First-principles data

aluminum orthoborate (AlBO3) in No. 182
functional: r²SCAN
shear modulus of elasticity: 142.7 GPa
E-modulus: 351 GPa

GaV4C3 in No. 194
functional: r²SCAN
shear modulus of elasticity: 174 GPa
E-modulus: 419 GPa

CeCdF6 in P42/m
functional: r2SCAN+rVV10
shear modulus of elasticity: 31 GPa
E-modulus: 81 GPa

Ru4BaB4 in No. 86
functional: GGA-PBE
shear modulus of elasticity: 85 GPa
E-modulus: 223 GPa

GaInMgO4 in No. 160
functional: r²SCAN
shear modulus of elasticity: 67 GPa
E-modulus: 177 GPa

V2AuS4 in No. 44
functional: r²SCAN
shear modulus of elasticity: 30 GPa
E-modulus: 76 GPa

Au3Na in No. 166
functional: r²SCAN
shear modulus of elasticity: 28 GPa
E-modulus: 77 GPa

Os2SrGe2 in No. 139
functional: r²SCAN
shear modulus of elasticity: 60 GPa
E-modulus: 151 GPa